Calculated properties

DFT (PBEsol) gives Zr<sub>2</sub>PbSrO<sub>6</sub> (Pmm2, #25) ((010) biaxial strain, ε = -0.8%) (remark: doubtful) a hole effective mass (harmonic mean over directions) of 1.879 m_0.

DFT (PBE) predicts that ordered Na<sub>0.6</sub>Li<sub>0.4</sub>F (R-3m, #166) (+1.5% [0001] uniaxial strain) (remark: doubtful) has a hole effective mass (harmonic mean over directions) of 2.774 m_0.

rev-vdW-DF2 predicts that ScGe<sub>2</sub>SbS<sub>5</sub> (P3m1, #156) has a hole effective mass (harmonic mean over directions) of 1.353 m_0.

r2SCAN+D3(BJ) predicts that ordered Ga<sub>0.5</sub>Al<sub>0.5</sub>Se<sub>0.5</sub>S<sub>0.5</sub> (P3m1, #156) has a hole effective mass (harmonic mean over directions) of 0.487 m_0.

DFT (PBEsol) gives ordered Cd<sub>0.5</sub>Mg<sub>0.375</sub>Zn<sub>0.125</sub>Te (I-4m2, #119) (P = 0.5 GPa) a hole effective mass (harmonic mean over directions) of 0.239 m_0.

DFT (PBEsol) predicts that Sn<sub>3</sub>Zn<sub>2</sub>O<sub>8</sub> (C2/m, #12) (P = 3 GPa) (remark: doubtful) has a hole effective mass (harmonic mean over directions) of 2.461 m_0.

DFT (PBE) predicts that ScPb2NbO6 (Amm2) has a hole effective mass (harmonic mean over directions) of 0.640 m_0.

DFT (PBE) gives PbSi<sub>2</sub>C<sub>3</sub> (Imm2, #44) (+1.6% [010] uniaxial strain) (remark: doubtful) a hole effective mass (harmonic mean over directions) of 0.879 m_0.

DFT-LDA predicts that H4ScNF4 (I4/mcm) (remark: doubtful) has a hole effective mass (harmonic mean over directions) of 1.485 m_0.

WC gives a sheet of GaSe a hole effective mass (harmonic mean over directions) of 2.975 m_0.

DFT (PBE) gives ordered Sc<sub>0.875</sub>Ga<sub>0.125</sub>N (P2/m, #10) (remark: doubtful: the gap is so narrow that the bands may be inverted) a hole effective mass (harmonic mean over directions) of 0.372 m_0.

PBE+D3(BJ) predicts that Sn<sub>2</sub>TiS<sub>4</sub>Se<sub>2</sub> (P-3m1, #164) ((0001) biaxial strain, ε = +1.6%) (remark: doubtful: the gap is so narrow that the bands may be inverted) has a hole effective mass (harmonic mean over directions) of 0.645 m_0.